DFT results

wurtzite GaN in P63mc, Fe on Ga's site next to Si on Ga's site, charge +1, C1 symmetry, local vibrational mode: the 2nd highest of 7 by RPBE at r2SCAN's lattice (remark: may lie within the host's longitudinal optical band) → harmonic wavenumber 774 cm-1
Heusler Pd2HfAl in Fm-3m by DFT (r2SCAN) (remark: not checked against measurements; the lattice has imaginary phonons at 295 K in one or more functionals) → ballistic conductance per area (across the (001) plane) 0.595 ×10¹⁵ S/m², ballistic conductance per area (across the (110) plane) 0.674 ×10¹⁵ S/m², ballistic conductance per area (across the (111) plane) 0.725 ×10¹⁵ S/m², ballistic conductance per area (mean over all planes) 0.673 ×10¹⁵ S/m²
gas-phase ion-pair formation e⁻ + MoCl2(NCMe) → MoCl2⁻ + MeCN⁺ + e⁻, NCMe: acetonitrile by B2GP-PLYP-D3(BJ)//ωB97X-D3(BJ) (remark: not checked against measurements) → thermochemical threshold energy at 0 K 11.56 eV
interstitial oxygen in low-density amorphous InGaZnO4 (5.53 g/cm³), at a site where it rests at charge 0 as a peroxide ion, with O bonded to Zn at 1.89 Å, In at 2.10 Å, and O bonded to Ga at 1.88 Å, Zn at 2.13 Å, Fermi level at the conduction band minimum, against ½O2 by HSE06 (relaxed in HSE06) (remark: a learned potential made the glass; not checked against measurements, and a related check on crystals missed; one site in one model) → formation energy (charge 0) 1.09 eV